Calculated properties

Sc2Ni3 in No. 64 was studied in SevenNet-0 (machine-learned potential), where its bulk modulus equals 111 GPa.

Within evGW@r2SCAN, Sn2SeTe in Pmn21 (+0.8% uniaxial strain along [100]) is found to have a computed smallest direct gap of 1.118 eV.

Fe5CoRh2 in No. 139 (ε_biax = -0.75% in the (001) plane) was studied in HSE06, where its density of states within about 0.2 eV of the Fermi level equals 0.182 states/eV per atom, its spin polarisation near the Fermi level equals -6.81 %, its largest spin moment on one atom equals 3.398 μB, its energy relative to the unstrained cell equals 1.403 meV/atom and its mean in-plane stress, positive in tension equals -2.408 GPa.

CaPtSe3 in No. 194 was studied in HSE06 (remark: doubtful), where its computed band gap equals 0.4 eV.

Within HSE06, La2ScTe in No. 166 is found to have a density of states within about 0.2 eV of the Fermi level of 0.658 states/eV per atom, a mean Fermi velocity of 3.357 10⁵ m/s, a shear modulus (Hill average) of 23.25 GPa, a Young's modulus (Hill average) of 58.33 GPa, an elastic constant C11 of 72.75 GPa and an elastic constant C12 of 15.93 GPa.

Sn4Se5S in No. 12 was studied in HSE06, where its computed band gap equals 0.0 eV.

Within PBEsol, Ru3PtAl4 in R-3m (+0.75% biaxial strain in the (0001) plane) is found to have an energy relative to the unstrained cell of 1.906 meV/atom and a mean in-plane stress, positive in tension of 3.181 GPa.

Experimentally, PbTe (Fm-3m) has a shear modulus of 21.1 GPa (300 K, ultrasonic pulse-echo) and a Young's modulus of 58 GPa. lead telluride in No. 194 (initially NiAs-type) was studied in LDA, where its shear modulus (Hill average) equals 21.46 GPa, its Young's modulus (Hill average) equals 55.80 GPa, its elastic constant C11 equals 58.35 GPa, its elastic constant C12 equals 33.36 GPa, its elastic constant C13 equals 40.91 GPa and its elastic constant C33 equals 82.11 GPa.

Within OFR2, Ba2CaAu in No. 59 (ε_biax = -0.8% in the (100) plane) is found to have a density of states within about 0.2 eV of the Fermi level of 1.207 states/eV per atom.

Within r2SCAN+D3(BJ), bromoform (CHBr3) in No. 173 (at 4 GPa) is found to have a volume of 19 Å³/atom.

Within HSEsol, pyrite-type GeN2 (ε_biax = +1% in the (001) plane, all other strains zero) is found to have a computed smallest direct gap of 4.063 eV.

Within GFN1-xTB (tight binding), HfZrTi6N8 in No. 69 (sheared by +3% between the [100] and [010] axes) is found to have an energy relative to the unstrained cell of 2.838 meV/atom and a shear stress of 3.198 GPa.

Measurements on ZnTe (cubic, F-43m) at ambient pressure find an electron mass of 0.122 m_e. Within GLLB-SC, zinc telluride in No. 181 (at 2 GPa) is found to have a mean electron effective mass of 0.07 m_e.

Within MS2, MnCu4Hg5 in No. 123 is found to have a net magnetic moment of 0.4 μB/atom.

YGaB2O6 in No. 148 was studied in HSE06 (remark: doubtful: it includes the strain energy of another functional's geometry), where its formation energy equals -2.8 eV/atom.

Within PBEsol, Bi2Pb2O7 in No. 227 is found to have a computed band gap of 1.8 eV.